First-principles data

r2SCAN ΔSCF on r2SCAN+rVV10 geometries gives a Zr atom (in Cl3Zr; bonded to 3 Cl, and to Si of the surface) of the adsorbed product of the step Si-H* + ZrCl4 → Si-ZrCl3* + HCl on (100)-oriented Si0.5Ge0.5 in the 2×1 dimer reconstruction with one chemisorbed H at every dimer atom (coverage 0.82 per nm²) (remark: not checked against measurements; one random arrangement of the alloy; the product may have lower forms; less sure, as electrons probably drifted into a level that the hole pulls down; less sure for a transition metal in a compound) a Zr 3d5/2 core-level shift with respect to Zr bound to 4 Cl atoms in gaseous ZrCl4 of -3.16 eV and a final-state contribution to the Zr 3d5/2 core-level shift relative to Zr bonded to 4 Cl in gas-phase ZrCl4 of -2.49 eV.
HSE06 ΔSCF on r2SCAN+rVV10 geometries gives a surface Zr atom (bonded to 6 O, and to O of the adsorbate; 1.7 Å below the adsorbate-free surface's top heavy atom) beside intact adsorbed acetone on hydroxylated monoclinic ZrO2(-111) surface (4.5 bridging OH/nm²) (coverage 0.75 per nm²) (remark: its lab check passed, but had no case like this; a bond of the surface opens; less sure for a transition metal in a compound) a Zr 3d5/2 relative binding energy (substrate line set to zero) of -0.12 eV.
r2SCAN ΔSCF on r2SCAN+rVV10 geometries gives a Zr atom (in C6H18N3Zr; bonded to 3 N, and to Ge of the surface) of the adsorbed product of the step Ge-H* + Zr(NMe2)4 → Ge-Zr(NMe2)3* + HNMe2 on Ge(100)-(2×1), with one H on each dimer atom (coverage 0.78 per nm²) (remark: not checked against measurements; the product may have lower forms; less sure for a transition metal in a compound) a ΔBE(Zr 3d5/2) relative to Zr bonded to 4 N in gas-phase Zr(NMe2)4 of -0.12 eV, an initial-state part of the Zr 3d5/2 shift (relative to Zr bonded to 4 N in gaseous Zr(NMe2)4) of 1.40 eV and a final-state (screening) part of the Zr 3d5/2 shift (relative to Zr bonded to 4 N in gaseous Zr(NMe2)4) of -1.52 eV.